Simulation summary

DFT (r2SCAN) gives the In2Mg4N(110) surface in I41/amd (7.7 Å film) a work function of 3.7 eV.

DFT (r2SCAN) predicts that the BCo2ScSi(100) surface in I4mm (7.2 Å film) has a work function of 4.3 eV.